crystal & space group & system & method & result \\
\hline
Ta3Ge & P42/n & dilute As solute & r2SCAN & ΔH_sol(As on Ge site) -1.70 eV; enthalpy of solution of As substituting for Ge at the solubility limit -0.09 eV; volume change per As atom substituting for Ge -0.6 Å³; binding energy between a vacancy and substitutional arsenic on the germanium site 0.27 eV \\
PtGe2 (platinum digermanide) & Fm-3m & dilute As impurity & r2SCAN & ΔH_sol(As on Ge site) 0.32 eV; enthalpy of solution of As substituting for Ge at the solubility limit 0.72 eV; volume change per As atom substituting for Ge 1.8 Å³ \\